Calculated properties

corundum-type In<sub>2</sub>O<sub>3</sub> (R-3c) by LDA (remark: doubtful: it includes the strain energy of another functional's geometry) → relative total energy (Ia-3 phase taken as zero) 23.38 meV atom⁻¹